Task: estimate the r2SCAN result for an unsupported 3.07-nm-thick nanosheet with (111) faces, made of Al3Sc (#221) (13 layers of atoms, upper face decorated with ordered hydrogen adatoms at an areal density of 3.5 nm⁻²).
Answer: density of states at the Fermi level (per atom of the conductor) 0.315 states/(eV atom)

Task: estimate the PBEsol result for Nb randomly substituted for Al in Al3Nb (#139) (tetragonal D022, Al-site defect fraction 16%, equivalent to 12.0 in every 100 lattice sites).
Answer: density of states at the Fermi level 0.42 states/(eV atom)